Computed values

At the r2SCAN meta-GGA level, the (100) surface of cubic Hf3N4 (I-43d) (remark: may be polar) shows a surface energy of 2.14 J/m2.
At the r2SCAN meta-GGA level, the (31-1) facet of calcium manganese oxide (Ca2Mn3O8) (C2/m) shows a surface energy of 0.98 J/m2.